[ωB97X-D3(BJ)] gaseous CrF⁻, quintet, anion of: chromium monofluoride: chromium–fluorine distance = 1.853 Å